{"formula": "ZnBi₂SnO₆", "sg": "R3", "case": "As substitutional on Bi (site 2 of 2), 1 out of 8", "xc": "optB88-vdW", "remark": "doubtful: it includes the strain energy of another functional's geometry", "substitution energy E_sub [eV]": 1.15}
{"formula": "PbS₂", "sg": "I4/mcm", "case": "Br substitutional on S, 1 out of 16", "xc": "DFT (PBEsol)", "remark": "doubtful", "substitution energy E_sub [eV]": 0.20}
{"formula": "tetragonal WSi₂", "sg": "I4/mmm", "case": "Nb substitutional on W, 1-in-9 doping, with +2% equibiaxial strain parallel to (001)", "xc": "DFT (PBEsol)", "substitution energy E_sub [eV]": -0.52}
{"formula": "Ba₃P", "sg": "P-31m", "case": "Sr substitutional on Ba, 1 out of 18", "xc": "r2SCAN meta-GGA", "substitution energy E_sub [eV]": 0.05}
{"formula": "ZrAl₃", "sg": "C2/m", "case": "Sn substitutional on Al (site 3 of 3), 1 out of 24", "xc": "r2SCAN meta-GGA", "remark": "doubtful: it includes the strain energy of another functional's geometry", "substitution energy E_sub [eV]": 0.84}
{"formula": "SiGe", "sg": "P1", "case": "As substitutional on Ge (site 4 of 4), 1 out of 16", "xc": "vdW-DF-C09", "remark": "doubtful: it includes the strain energy of another functional's geometry", "substitution energy E_sub [eV]": 0.59}
{"formula": "ScAlO₃", "sg": "R32", "case": "F substitutional on O (next to 2 Al and 2 Sc), 1 out of 24", "xc": "DFT (PBE)", "substitution energy E_sub [eV]": 1.68}
{"formula": "Te₅Se₄", "sg": "P1", "case": "Sb substitutional on Se (site 2 of 4), 1 out of 16", "xc": "DFT (PBEsol)", "substitution energy E_sub [eV]": 0.19}